Computed values

The (110) surface of LiScAl2 (Fm-3m) was studied in r2SCAN+rVV10, where its surface energy per unit area equals 1.1 J/m².

Within DFT (r2SCAN), the (001) surface plane of Ga7N8Sc (Cm) is found to have a surface energy per unit area of 1.7 J/m².

Within r2SCAN+rVV10, the (10-3) surface of Pb7Bi4Se13 (C2/m) is found to have a surface energy per unit area of 0.5 J/m².

Within r2SCAN+rVV10, the (11-1) surface plane of CuLaSeTe (P21/c) is found to have a surface energy per unit area of 0.6 J/m².

Within DFT (r2SCAN), the (100) surface plane of GaMg2Pt (F-43m) is found to have a surface energy per unit area of 0.7 J/m².

Within DFT (r2SCAN), the (110) surface of Cs2RbHf3Ge3SbO16 (Cmc21) is found to have a surface energy per unit area of 0.8 J/m².

Within r2SCAN+rVV10, the (110) surface plane of AsGa4Sb3 (P-43m) is found to have a surface energy per unit area of 0.7 J/m².

Within DFT (r2SCAN), the (101) surface plane of N3Ti3Zr (Cm) is found to have a surface energy per unit area of 1.8 J/m².

The (100) surface plane of HgSe4SiZn (I-4) was studied in r2SCAN+rVV10, where its surface energy per unit area equals 0.4 J/m².

Within DFT (r2SCAN), the (111) surface plane of BaCaN4 (C2/m) is found to have a surface energy per unit area of 0.4 J/m².

The (110) surface plane of N8Si5Sr2 (Cc) was studied in DFT (r2SCAN), where its surface energy per unit area equals 1.7 J/m².

Within DFT (r2SCAN), the (210) surface plane of AlCa2O18Sn5Sr3Y (P21) (remark: may be polar) is found to have a surface energy per unit area of 1.4 J/m².

Within DFT (r2SCAN), the (10-11) surface plane of B2GeN2Ti4 (P-6m2) is found to have a surface energy per unit area of 2.0 J/m².

The (10-17) surface plane of GeSn (R-3m) was studied in DFT (r2SCAN), where its surface energy per unit area equals 0.8 J/m².

The (11-1) surface plane of CsGaHgTe3 (C2/c) was studied in DFT (r2SCAN), where its surface energy per unit area equals 0.2 J/m².

The (102) surface plane of CdMg2Sb6Sr3Zn3 (P2/m) was studied in DFT (r2SCAN), where its surface energy per unit area equals 0.4 J/m².

The (11-1) surface plane of NTe3Y3 (P21/c) was studied in r2SCAN+rVV10, where its surface energy per unit area equals 0.7 J/m².

Within r2SCAN+rVV10, the (10-1) surface plane of As2Ba4Pd (Cc) (remark: perhaps lowered by a distortion) is found to have a surface energy per unit area of 0.7 J/m².

The (310) surface plane of GeInN3Zn (C2221) was studied in r2SCAN+rVV10, where its surface energy per unit area equals 1.9 J/m².

Within r2SCAN+rVV10, the (201) surface plane of Ni2Sc2SnTe (P-4m2) (spin-paired calculation) (remark: may be polar) is found to have a surface energy per unit area of 1.7 J/m².

The (110) surface plane of La6Ni3P16Pd3S (P-43n) (spin-paired calculation) was studied in DFT (r2SCAN), where its surface energy per unit area equals 1.1 J/m².

Within DFT (r2SCAN), the (010) surface plane of MgNb2O4 (Pnnm) (remark: may be polar) is found to have a surface energy per unit area of 2.0 J/m².

Within DFT (r2SCAN), the (112) surface of tetragonal Mo5Si3 (I4/mcm) is found to have a surface energy per unit area of 2.5 J/m².

Within r2SCAN+rVV10, the (010) surface plane of Be24Mg6S5Se25 (Pm) is found to have a surface energy per unit area of 0.8 J/m².

The (110) surface plane of CdTe2Zn (I-42d) was studied in r2SCAN+rVV10, where its surface energy per unit area equals 0.4 J/m².

Within DFT (r2SCAN), the (01-15) surface of Mn2Co4InSn (R-3m) is found to have a surface energy per unit area of 1.8 J/m².

Within DFT (r2SCAN), the (001) surface of Ca6FeN5 (C2) is found to have a surface energy per unit area of 0.9 J/m².

The (010) surface of PdPtP4 (P21/c) was studied in DFT (r2SCAN), where its surface energy per unit area equals 1.4 J/m².

Within DFT (r2SCAN), the (10-1) surface plane of BrF5Sr (P21/m) is found to have a surface energy per unit area of 0.2 J/m².

Within DFT (r2SCAN), the (10-10) surface plane of CrN2 (P63/mmc) (spin-paired calculation) is found to have a surface energy per unit area of 3.1 J/m².

Within DFT (r2SCAN), the (01-11) surface plane of Mg6SbSn2 (P-3m1) is found to have a surface energy per unit area of 0.5 J/m².

Within DFT (r2SCAN), the (113) surface plane of Na4OPd2 (P4/nmm) is found to have a surface energy per unit area of 0.7 J/m².